Computed values

* rhombohedral magnesium orthovanadate in R$\bar{3}$m, No. 166, Cl-for-O substitution, Wyckoff site 18h, x = 0.15, y = 0.85, z = 0.58: r2SCAN with HSE06 band edges emission width at 300 K (hole capture at charge 0) 0.68 eV
* orthorhombic ordered Sr$_{0.75}$Ca$_{0.25}$O in Cmmm, No. 65, N-for-O substitution, Wyckoff site 4h, x = 0.26, y = 0, z = 0.5: HSE06 transition level above valence band (+1/0) 0.99 eV, transition level below conduction band (+1/0) 3.83 eV, transition level above valence band (0/-1) 2.48 eV, transition level below conduction band (0/-1) 2.33 eV
* monoclinic YSbSe$_3$ in P2$_1$/m, No. 11, Se-site vacancy, 2e site (0.42, 0.25, 0.34): r2SCAN+rVV10 with HSE06 band edges (remark: further charges may be stable) unpaired electrons (charge +2) 0.00, unpaired electrons (charge +1) 1, unpaired electrons (charge 0) 0.00, unpaired electrons (charge -1) 1
* monoclinic Ca$_2$SnO$_2$S$_2$ (001) in C2/m, No. 12, top layer S, then Ca: r2SCAN tensile surface stress averaged over directions 1.1 N/m
* triclinic cesium potassium molybdenum oxide CsKMo$_3$O$_{10}$ (011) in P$\bar{1}$, No. 2, top layer O, then O and CsO, from the bulk band edges: r2SCAN ionization energy 7.2 eV
* hexagonal ordered Sr$_{0.5}$Ca$_{0.5}$P in P$\bar{6}$2m, No. 189, small hole polaron: r2SCAN+rVV10 (remark: no self-trapped carrier was found) trapping energy 0.00 eV
* orthorhombic CsAs$_2$Se$_3$ in Pnma, No. 62, P-for-Se substitution, 8d site (0.14, 0.01, 0.85): r2SCAN+rVV10 with HSE06 band edges zero phonon line (electron capture at charge 0) 1.21 eV, relaxation energy (electron capture at charge 0) 0.35 eV, mean phonon energy (electron capture at charge 0) 18 meV, lower bound on the Huang Rhys factor (electron capture at charge 0) 18.9, classical barrier to nonradiative capture (electron capture at charge 0) 0.53 eV, emission peak if radiative (electron capture at charge 0) 0.86 eV
* orthorhombic strontium thorium bromide SrThBr$_6$ in Pmma, No. 51, Sr-on-Th antisite defect: r2SCAN+rVV10 with HSE06 band edges (remark: further charges may be stable) unpaired electrons (charge -1) 1, unpaired electrons (charge -2) 0.00
* Pt in Fm-3m, (100) surface, ending in Pt over Pt: r2SCAN tensile surface stress averaged over directions 3.4 N/m
* orthorhombic Sr-Sn-Bi compound SrSnBi in Cmcm, No. 63: r2SCAN+rVV10 formation energy -0.6 eV/atom
* rhombohedral gold rhodium sulfide AuRhS$_2$ (01$\bar{1}$2) in R$\bar{3}$m, No. 166, top layer S, then AuRh, from the bulk band edges: HSE06 ionization energy 6.2 eV
* tetragonal ordered Sr$_{0.8}$Ca$_{0.2}$Te (112) in I4/mmm, No. 139, top layer half a plane of CaTe, then SrTe, from the bulk band edges: r2SCAN+rVV10 ionization energy 4.7 eV
* ferroelectric lithium tantalate, Cl-for-O substitution: r2SCAN with HSE06 band edges (remark: further charges may be stable) emission width at 300 K (hole capture at charge 0) 0.67 eV
* cubic calcium scandate in Fd$\bar{3}$m, No. 227, O-site vacancy: r2SCAN with HSE06 band edges (remark: further charges may be stable) transition level above valence band (+2/+1) 2.95 eV, transition level below conduction band (+2/+1) 2.62 eV, transition level above valence band (+1/0) 4.14 eV, transition level below conduction band (+1/0) 1.43 eV
* monoclinic zirconium tin fluoride ZrSnF$_6$ (001) in P2/c, No. 13, top layer F, then F and F: r2SCAN+rVV10 surface energy 0.5 J/m2
* tetragonal lead(II,IV) oxide in P4$_2$/mbc, No. 135, small hole polaron: r2SCAN (remark: no self-trapped carrier was found) trapping energy 0.00 eV
* trigonal magnesium antimonide in P$\bar{3}$m1, No. 164, O-for-Sb substitution, under the most favorable growth conditions for the defect: r2SCAN+rVV10 with HSE06 band edges formation energy with Fermi level at valence band top (charge +1) 1.26 eV, formation energy with Fermi level at valence band top (charge 0) 1.88 eV, formation energy with Fermi level at valence band top (charge -1) 2.72 eV
* trigonal indium telluride In$_2$Te in P$\bar{3}$m1, No. 164: r2SCAN+rVV10 nearest neighbours (In–Te) 3.11 Å
* tetragonal CuGa$_3$As$_2$Se$_2$ in P$\bar{4}$m2, No. 115, Tb-for-Cu substitution, under the most favorable growth conditions for the defect: r2SCAN with HSE06 band edges (remark: further charges may be stable) formation energy with Fermi level in mid gap 2.22 eV
* BaSrIrGe in R3m: r2SCAN+rVV10 exfoliation energy 39.6 meV/Å², exfoliation energy 159 meV/atom, layer states at Fermi level 1.29 per eV per atom, layer step in vacuum level 0.07 eV, layer thickness between outermost nuclei 4.01 Å
* C4H6CdClN3O3S(10-1) surface in P-1, #2, terminated by O (out of OH), with H (out of HS), S (out of HS), CO2H, H (out of OH) and C beneath, from the bulk band edges: r2SCAN+rVV10 ionization energy 7.9 eV
* orthorhombic zirconium dioxide in Pca2$_1$, No. 29, O-site vacancy, Wyckoff site 4a, x = 0.13, y = 0.43, z = 0.36: DD-RSH-CAM (remark: further charges may be stable) zero phonon line (hole capture at charge +1) 4.30 eV, relaxation energy (hole capture at charge +1) 1.13 eV, mean phonon energy (hole capture at charge +1) 55 meV, lower bound on the Huang Rhys factor (hole capture at charge +1) 20.6, classical barrier to nonradiative capture (hole capture at charge +1) 2.22 eV, emission peak if radiative (hole capture at charge +1) 3.17 eV
* orthorhombic magnesium cadmium oxide MgCd$_2$O$_3$ (310) in Cmc2$_1$, No. 36, top layer O, then MgCd$_2$O$_2$, from the bulk band edges: HSE06 ionization energy 6.7 eV
* PbTi2O6 in C2/m, (10-1) surface, ending in O over O and Ti, from the bulk band edges: HSE06 electron affinity 6.0 eV
* trigonal Sm$_2$O$_2$(CN$_2$) in P$\bar{3}$m1, No. 164, Cl-for-O substitution: r2SCAN with HSE06 band edges (remark: further charges may be stable; 4f levels left out) transition level above valence band (+1/0) 4.33 eV, transition level below conduction band (+1/0) 0.72 eV, transition level above valence band (0/-1) 4.65 eV, transition level below conduction band (0/-1) 0.40 eV
* CaZn(CO3)2 in R-3, Cl on O's site: HSE06 (remark: further charges may be stable) transition level above valence band (+1/-1) 4.14 eV, transition level below conduction band (+1/-1) 2.04 eV
* C10H11CoNO8 in P21, #4: r2SCAN+rVV10 exfoliation energy 50.5 meV/Å², exfoliation energy 40 meV/atom, exfoliation energy without relaxing the layer 83.5 meV/Å², layer ionisation energy 6.18 eV
* monoclinic NaCaSiO$_3$(OH) in P2$_1$, No. 4, small hole polaron: r2SCAN trapping energy 1.17 eV, level above valence band 2.82 eV, distortion energy 1.65 eV
* hexagonal europium gold antimonide EuAuSb (10$\bar{1}$0) in P6$_3$/mmc, No. 194, top layer half a plane of Eu, then AuSb: r2SCAN+rVV10 surface energy 1.1 J/m2
* tetragonal MgAl$_2$SiN$_4$ in I$\bar{4}$2m, No. 121, N-site vacancy: DD-RSH-CAM transition level above valence band (0/-1) 5.14 eV, transition level below conduction band (0/-1) 0.36 eV
* tetragonal silver magnesium indium telluride AgMg$_2$InTe$_4$ in I$\bar{4}$2m, No. 121, Ag-site vacancy: r2SCAN+rVV10 with HSE06 band edges (remark: further charges may be stable) zero phonon line (electron capture at charge 0) 1.82 eV, relaxation energy (electron capture at charge 0) 0.31 eV, mean phonon energy (electron capture at charge 0) 19 meV, lower bound on the Huang Rhys factor (electron capture at charge 0) 16.7, classical barrier to nonradiative capture (electron capture at charge 0) 1.84 eV, emission peak if radiative (electron capture at charge 0) 1.51 eV
* monoclinic barium strontium ruthenium oxide Ba$_3$SrRu$_2$O$_9$ (010) in C2/c, No. 15, top layer 2 Ba (out of Ba$_2$Ru$_2$), then 2 O, 2 O, 2 Ru (out of Ba$_2$Ru$_2$) and 4 O, from the bulk band edges: r2SCAN ionization energy 3.4 eV